Computed values

r²SCAN predicts that a zirconium-for-hafnium substitution next to an oxygen interstitial in monoclinic HfO2 in P21/c (charge 0, on the O site with 3 Hf at 2.04 to 2.14 Å, atom: Hf with 8 O at 2.05 to 2.43 Å, 2.4 Å from the defect) has a QTAIM atomic charge of Hf in the ground state of 2.65 e and a change in Hf Bader charge relative to the perfect crystal of 0.00 e.